Simulation summary

tetragonal Ti<sub>2</sub>Mo<sub>2</sub>CN (space group I-4m2), neutral Mo self-interstitial, 30-atom host supercell
functional: PBE
greatest distance moved by any host atom: 2.432 angstrom